Simulation summary

Calculations on PrOsPO (P4/nmm) with r2SCAN yield a real part of the dielectric function at 633 nm of 14 and an imaginary relative permittivity (2nk) at 633 nm of 11.

With r2SCAN, we obtain for ZnInGaSe2S2 (P1) a shear modulus μ of 23.3 GPa, a tensile modulus of 58.8 GPa, a Poisson's ratio of 0.26, a mass density of 4.58 g/cm³, an incompressibility K of 41.2 GPa and a universal elastic anisotropy (AU) of 1.1.